Calculated properties

Within rev-vdW-DF2, ordered Ge0.25Sn0.75O (Cm, #8) is found to have a mean electron mass of 0.35 m_e. Within DFT-PBEsol, GeS6Zn4 (Cc, #9) is found to have a mean electron mass of 0.27 m_e. SnGe3Se4 (Cc) was studied in DFT-PBE, where its mean electron mass equals 0.21 m_e. Within DFT-PBE, AlInO3 (R3c, #161) is found to have a mean electron mass of 0.27 m_e.